Simulation summary

C5H6N2O5 (No. 2) (at 1 GPa) was studied in LDA, where its electron effective mass equals 4.10 electron masses.